{"compound": "Al2Cu3Ir", "space_group": "Cmmm, #65", "method": "HSE06", "electronic density of states near the Fermi level (within about 0.2 eV) [states/eV per atom]": 0.340, "VRH shear modulus G [GPa]": 57.93, "Young's modulus (Voigt–Reuss–Hill average) [GPa]": 153.9, "polycrystalline Poisson's ratio ν (Hill average)": 0.328, "longitudinal acoustic velocity (polycrystalline average) [km s⁻¹]": 4.962, "polycrystalline transverse sound velocity [km s⁻¹]": 2.508}
{"compound": "MnNi2Pt", "space_group": "P4/mmm, #123", "system": "on the lattice of Ni2PtPd", "method": "PBEsol", "electronic density of states near the Fermi level (within about 0.2 eV) [states/eV per atom]": 1.100, "average Fermi velocity [10⁵ m/s]": 2.633, "spin polarization around the Fermi energy [%]": 12.14, "largest on-site spin moment [μB]": 3.468}
{"compound": "CaCu4P2", "space_group": "R-3m", "method": "HSE06", "electronic density of states near the Fermi level (within about 0.2 eV) [states/eV per atom]": 0.107, "VRH shear modulus G [GPa]": 41.29, "Young's modulus (Voigt–Reuss–Hill average) [GPa]": 107.9, "elastic constant C11 [GPa]": 189.5, "elastic constant C12 [GPa]": 76.21, "elastic constant C13 [GPa]": 43.30}
{"compound": "CGeSn4", "space_group": "Cm, #8", "system": "at 4.5 GPa", "method": "LAK", "electronic density of states near the Fermi level (within about 0.2 eV) [states/eV per atom]": 0.106}
{"compound": "C4HfNb2V", "space_group": "P4/mmm, #123", "method": "r²SCAN+SOC", "electronic density of states near the Fermi level (within about 0.2 eV) [states/eV per atom]": 0.419}
{"compound": "Al3CoNiRu", "space_group": "P4mm, #99", "system": "+1% biaxial strain in the (110) plane", "method": "HSE06", "electronic density of states near the Fermi level (within about 0.2 eV) [states/eV per atom]": 0.200, "total energy per atom referenced to zero strain [meV atom⁻¹]": 3.121, "average in-plane stress (σxx + σyy)/2 (tensile > 0) [GPa]": 4.027}
{"compound": "Ba2Bi3PZn4", "space_group": "C222, #21", "system": "+3% biaxial strain in the (001) plane, other dimensions held", "method": "PBEsol", "remark": "doubtful", "electronic density of states near the Fermi level (within about 0.2 eV) [states/eV per atom]": 0.253, "total energy per atom referenced to zero strain [meV atom⁻¹]": 16.01}
{"compound": "CLaTi", "space_group": "Pmmn, #59", "method": "rev-vdW-DF2", "electronic density of states near the Fermi level (within about 0.2 eV) [states/eV per atom]": 1.041}
{"compound": "Ag2CaGaS4", "space_group": "I-42m, #121", "method": "PBEsol", "electronic density of states near the Fermi level (within about 0.2 eV) [states/eV per atom]": 0.285, "VRH shear modulus G [GPa]": 19.82, "Young's modulus (Voigt–Reuss–Hill average) [GPa]": 53.73, "elastic constant C11 [GPa]": 123.2, "elastic constant C12 [GPa]": 68.13, "elastic constant C13 [GPa]": 31.15}
{"compound": "CaScZn4", "space_group": "Pmmm, #47", "system": "+2% biaxial strain in the (001) plane", "method": "TM", "electronic density of states near the Fermi level (within about 0.2 eV) [states/eV per atom]": 0.575, "total energy per atom referenced to zero strain [meV atom⁻¹]": 5.693, "average in-plane stress (σxx + σyy)/2 (tensile > 0) [GPa]": 2.858}
{"compound": "ZrSi2 (zirconium disilicide)", "space_group": "Cmcm, #63", "method": "MS-PBEl", "electronic density of states near the Fermi level (within about 0.2 eV) [states/eV per atom]": 0.235}
{"compound": "Cu2Ga2MgSr", "space_group": "P-3m1, #164", "system": "on the lattice of SrMgAu2Ga2", "method": "HSE06", "electronic density of states near the Fermi level (within about 0.2 eV) [states/eV per atom]": 0.346}
{"compound": "CGeSi3Sn5", "space_group": "Cm, #8", "system": "at 0.5 GPa", "method": "SG4", "electronic density of states near the Fermi level (within about 0.2 eV) [states/eV per atom]": 0.069}
{"compound": "Ir6RuZr", "space_group": "P4/mmm, #123", "method": "OFR2", "electronic density of states near the Fermi level (within about 0.2 eV) [states/eV per atom]": 0.803}
{"compound": "AgInSr", "space_group": "Imm2, #44", "system": "-2.25% biaxial strain in the (001) plane", "method": "HSE06", "electronic density of states near the Fermi level (within about 0.2 eV) [states/eV per atom]": 0.492, "total energy per atom referenced to zero strain [meV atom⁻¹]": 6.239, "average in-plane stress (σxx + σyy)/2 (tensile > 0) [GPa]": -1.426}
{"compound": "Bi2ScV2Zr", "space_group": "I4mm, #107", "method": "HSE12s", "electronic density of states near the Fermi level (within about 0.2 eV) [states/eV per atom]": 0.533}